Computed values

* WTaS₂Se₂, 2D form: DFT (PBE) electron work function 5.5 eV